DFT results

According to r²SCAN, SrCu5P2 in Immm (remark: metallic, and in good metals electrons carry most of the heat) has a K/μ of 2.13, a longitudinal elastic wave velocity (vl) of 5.14 km/s, a transverse sound velocity of 2.76 km/s, a mean sound velocity vm of 3.08 km/s, a Debye characteristic temperature of 372 K and a minimum lattice contribution to the thermal conductivity of 0.98 W/(m K).
At the r²SCAN+rVV10 level, C7H8N2O3S in P-1 shows a K/μ of 1.91, a longitudinal elastic wave velocity (vl) of 4.22 km/s, a transverse sound velocity of 2.34 km/s, a mean sound velocity vm of 2.61 km/s, a Debye characteristic temperature of 369 K and a minimum lattice contribution to the thermal conductivity of 1.1 W/(m K).